DFT results

amorphous Ta2O5–Ga2O3–BaO (58.8 mol% Ta2O5, 16.7 mol% Ga2O3, 24.6 mol% BaO) / r2SCAN+rVV10 (remark: a learned potential made the glass; this method failed its lab check; its conductivities tend to be low) / harmonic (Allen-Feldman) thermal conductivity at 100 K: 0.343 W/m-K / harmonic (Allen-Feldman) thermal conductivity at 150 K: 0.451 W/m-K / harmonic (Allen-Feldman) thermal conductivity at 200 K: 0.529 W/m-K / harmonic (Allen-Feldman) thermal conductivity at 250 K: 0.587 W/m-K / harmonic (Allen-Feldman) thermal conductivity at 400 K: 0.687 W/m-K / harmonic (Allen-Feldman) thermal conductivity at 500 K: 0.720 W/m-K